DFT results

| Formula | Symmetry | Functional | Computed VBM–CBM gap [eV] |
|---|---|---|---|
| Ga24AgB7N32 | P1, #1 | r2SCANh | 1.02 |